Calculated properties

1. low-density amorphous InGaZnO4 (4.75 g/cm³), Zn atom (bonded to 4 O; 3.44 Å from the defect) at an O vacancy (charge 0; the missing O was bonded to 3 In; nearest metals In at 1.7 Å, In at 1.9 Å, In at 2.0 Å, Zn at 3.1 Å and Zn at 3.4 Å): r2SCAN meta-GGA (remark: not checked against measurements; a learned potential made the glass; with the core hole its sign may differ) initial-state Zn 1s binding-energy shift (relative to its element's mean in the defect-free film) -0.12 eV, initial-state Zn 1s binding-energy shift (relative to the same atom without the defect) -0.02 eV